[HSE06] TiFePd4 [Cmmm], neutral vacancy on the Ti sublattice, supercell size: 36 atoms, reference: pure elements (remark: doubtful: it includes the strain energy of another functional's geometry): formation enthalpy = 2.92 eV